{"formula": "La3CoAl3Sn2", "sg": "P31m", "case": "neutral Sn vacancy, 27-atom cell", "xc": "mBEEF", "density of states N(E) averaged over approximately EF ± 0.4 eV [states/eV per atom]": 0.549}
{"formula": "TaSi2", "sg": "P3_212, No. 153", "case": "Sr on the Ta site, 1 in 9", "xc": "optPBE-vdW", "density of states N(E) averaged over approximately EF ± 0.4 eV [states/eV per atom]": 0.296}